Computed values

cubic CsPbBr3 was studied in LDA, where its cell length a equals 5.786 angstrom, its crystal density equals 4.970 g cm⁻³, its mean NN distance equals 3.133 angstrom, its minimum first-shell coordination distance d_min of Cs equals 4.092 angstrom and its longest Cs bond length in the first coordination shell equals 4.092 angstrom. Measurements on it find a = 5.874 Å (cubic perovskite). Measurements on CsPbBr3 (orthorhombic, Pnma) find a density of 4.86 g/cm³.

ScTaO4 [C2/c] was studied in r2SCAN+D3(BJ), where its cell volume per atom equals 10.9 Å^3/atom.

Within PBE+D3(BJ), Na2O [Pnma] is found to have a theoretical E_gap of 1.77 eV.

Within vdW-DF-cx, ScZn2 [P6/mmm] (pressure: 3 GPa) is found to have a DOS within ~0.2 eV of EF of 0.682 states/eV per atom and an avg. Fermi velocity vF of 4.779 10⁵ m/s.